amorphous InGaZnO4 (cooled at 3 K/ps), O atom (bonded to 3 Ga; 2.78 Å from the defect) at interstitial H (charge -1; as a hydroxyl; nearest metals Ga at 2.4 Å, Ga at 2.5 Å, Zn at 2.5 Å, Ga at 2.6 Å and In at 2.7 Å)
functional: LAK on r2SCAN geometries
remark: such values missed their lab check; a learned potential made the glass; metals trap two of the electrons, and in HSE06 such forms are almost never as stable as charge +1; includes a lasting rearrangement of the glass
¹⁷O quadrupolar coupling constant C_Q: 5.97 MHz